Simulation summary

Within PBEsol on HSE06 geometries, the S(As)–Hᵢ center in ZB gallium(III) arsenide (charge +1, spin 1/2, about C3v symmetry, nucleus: As with 4 Ga at 2.44 to 2.45 Å, 8.52 Å from the atom with the most spin, mean of 3 alike) (remark: this charge is never the stable one; rough, as it's sensitive to the k-mesh) is found to have a ⁷⁵As NQCC of -5.14 MHz.